La₂AlRhO₆ in No. 11; r2SCAN; shear modulus 82 GPa; Young's modulus 215 GPa